According to r2SCAN meta-GGA, Au₃PdZr₂ [P4mm] has a lattice constant a of 3.552 Å and a lattice constant c of 8.709 Å.